DFT (LDA) predicts that a (0 0 1) slab of IrBaAs₂ (space group Cmcm, No. 63) (9.0 Å thick film) has a D(E) averaged from about 0.2 eV below to about 0.2 eV above EF of 0.599 states/eV per atom.
DFT-PBEsol gives BiTl₄Na₄Cs₄Sb₃ (space group R3m, No. 160) (remark: doubtful: the result may have an error that comes from the set-up or the analysis) an electron effective mass of 0.38 m0.
DFT (LDA) predicts that RbMoBr6 (space group R-3m) has a D(E) averaged from about 0.4 eV below to about 0.4 eV above EF of 0.572 states/eV per atom, an electron spin polarization in an energy window around EF of 57.67 % and a largest atomic spin magnetic moment of 0.869 Bohr magnetons.
MACE-MPA-0 (machine-learned potential) predicts that RuCo2Ni3Al6 (space group Pmm2) has a Voigt–Reuss–Hill shear modulus of 91.45 GPa, a VRH Young's modulus of 234.3 GPa, a Poisson's ratio (Voigt–Reuss–Hill average) of 0.281, a polycrystalline P-wave velocity of 6.893 km s⁻¹, a transverse sound velocity vt of the polycrystalline aggregate of 3.803 km s⁻¹ and a Debye temperature (elastic) of 548.2 K.
HISS gives Ga substituting for In in spinel CdIn2O4 (space group Fd-3m) (12.5% Ga) a calculated width of the largest electronic gap close to EF of 3.600 eV and a calculated energy gap between occupied and unoccupied states of 3.600 eV.
WC gives a (1 0 0) slab of Al₃Zr₂ (space group Fdd2, No. 43) (11.9 Å thick film) a D(E) averaged from about 0.2 eV below to about 0.2 eV above EF of 0.688 states/eV per atom.
DFT-PBEsol predicts that a (001)-oriented slab of NbRhO₄ (~13 Å thick, indexed on the ordered crystal's axes, outermost O replaced by S) has a CBM depth below vacuum of 5.6 eV.
r2SCAN+SOC predicts that a (112̄0) slab of NbHf₂TiC₄ (space group R3m, No. 160) (8.0 Å thick film) (remark: doubtful: it includes the strain energy of another functional's geometry) has a surface energy per unit area of 3.6 J m-2.
DFT (LDA) predicts that Mo₂TaTi₂ (space group R3̄m, No. 166) has a softest optical mode frequency at q = 0 (negative if unstable) of 157.4 cm-1.
MACE-MPA-0 (machine-learned potential) gives a neutral O interstitial in BaSrZn2 (space group P4/mmm) (32-atom cell, from the pure elements) an E_f of -3.9 eV.
DFT-HSE06 gives Al₃GaInN₅ (space group Imm2, No. 44) a calculated width of the largest electronic gap close to EF of 3.246 eV and a calculated energy gap between occupied and unoccupied states of 3.246 eV.
r2SCAN+D3(BJ)+SOC predicts that a sheet of RhSbS3 (space group P21/m) (3 layers) has an E_vac − E_VBM of 5.0 eV.
optPBE-vdW predicts that the (100) surface of TaNb2W2Mo (space group Cmmm) (9.6 Å film) has an E_vac − EF of 4.1 eV.
DFT-PBEsol predicts that NiCoLaP₂ (space group I4̄m2, No. 119) has a softest optical mode frequency at q = 0 (negative if unstable) of 122.7 cm-1.
DFT-r2SCAN predicts that S substituting for As (site 2 of 2) in Ga6P3As2Sb (space group Cm) (1 in 6) has a unit-cell parameter a of 13.29 Å, a b lattice parameter of 3.987 Å, a lattice parameter c of 11.28 Å, a mean distance between the dopant and its 4 nearest neighbours of 2.470 Å and an atomic volume change ΔΩ/Ω0 of 0.543 %.
DFT-PBEsol gives a (101̄0) slab of Ga₂CuAu₄Sr (space group R3̄m, No. 166) (5.1 Å thick film) an E_vac − EF of 3.8 eV.
r2SCAN+SOC gives a Zn atom occupying a Si lattice site in Ta₂Si (ditantalum silicide) (space group I4/mcm, No. 140) (sublattice concentration 1/8) a D(E) averaged from about 0.4 eV below to about 0.4 eV above EF of 0.505 states/eV per atom.
mBEEF predicts that a (1 0 0) slab of YHOSe (space group P2₁/m, No. 11) (20.6 Å thick film) has a CBM depth below vacuum of 2.8 eV.
DFT-r2SCAN predicts that a Ga atom occupying an Al lattice site in Al₂Co₃Si (space group P4/mmm, No. 123) (sublattice concentration 1/8) has a unit-cell parameter a of 2.792 Å, a lattice parameter c of 8.506 Å, a mean distance between the dopant and its 14 nearest neighbours of 2.616 Å and an atomic volume change ΔΩ/Ω0 of 0.240 %.
HSE12s gives GaNaK₂H₆ (space group Fm3̄m, No. 225) (remark: doubtful: the cell and its end members may not have kept one structure) a mixing energy relative to K₃GaH₆ and Na₃GaH₆ in the Fm3̄m structure of -68.17 meV per atom.
rVV10 gives Ta₂HfSe₆ (space group C2/m, No. 12) a D(E) averaged from about 0.2 eV below to about 0.2 eV above EF of 0.530 states/eV per atom.
PET-OMat-S (machine-learned potential) predicts that Rh3Cu7 (space group C2/m) has a Voigt–Reuss–Hill shear modulus of 50.98 GPa, a VRH Young's modulus of 139.1 GPa, a Poisson's ratio (Voigt–Reuss–Hill average) of 0.364, a polycrystalline P-wave velocity of 4.899 km s⁻¹, a transverse sound velocity vt of the polycrystalline aggregate of 2.268 km s⁻¹ and a Debye temperature (elastic) of 326.6 K.
DFT-PBEsol predicts that W substituting for Cr in VCr2Mn3 (space group P4/mmm) (1 in 8) has a D(E) averaged from about 0.4 eV below to about 0.4 eV above EF of 1.312 states/eV per atom.
DFT-HSE06 gives a (112̄0) slab of Sr₂SbBr (space group R3̄m, No. 166) (4.7 Å thick film) a CBM depth below vacuum of 2.4 eV.
DFT-r2SCAN predicts that a (1 1 0) slab of Ni₂Pt₅Co₂Fe (space group P4/mmm, No. 123) (3.8 Å thick film) has a surface energy per unit area of 2.2 J m-2.
r2SCAN+SOC gives a (1 0 1) slab of Sn₂Rh (space group I4/mcm, No. 140) (6.4 Å thick film) an E_vac − EF of 4.4 eV.
r2SCAN+D3(BJ)-ATM gives the (010) surface of Ag2AuGaF6 (space group C2/m) (8.5 Å film) a CBM depth below vacuum of 4.7 eV.
v2-sregTM gives a two-dimensional (2D) nanosheet of V₃WSe₈ (remark: doubtful) an E_vac − EF of 5.6 eV.
DFT-PBEsol gives a (112̄0) slab of AlCuF₆ (space group R3̄, No. 148) (4.8 Å thick film) a CBM depth below vacuum of 9.1 eV.
DFT (LDA) gives a (1 0 0) slab of PdV (space group P4/nmm, No. 129) (18.3 Å thick film) an E_vac − EF of 4.6 eV.
optB88-vdW gives Al2Se3 (space group Cmc21) a harmonic average of the effective mass of holes over crystal directions of 0.609 m0.
TM gives the (010) surface of Hf2N2Se (space group Immm) (12.3 Å film) a calculated band gap of 2.3 eV.